DFT results

low quartz (SiO2), C_O defect, N↑ − N↓ equivalent to 1 μB at q = +1 and 2 μB at q = 0, higher-lying local minimum at q = 0 | DFT (r2SCAN) (remark: one charge is never the lowest (negative U); one vibration describes it poorly; such values missed their lab check) | Huang–Rhys factor S for relaxation in charge state +1 from the geometry of charge state 0 86 | energy of the effective phonon mode at charge +1, 1D configuration coordinate for the +1/0 transition 23 meV | energy of the effective phonon mode at charge 0, 1D configuration coordinate for the +1/0 transition 16 meV | full width at half maximum of the emission band at 0 K for hole capture at charge 0 0.53 eV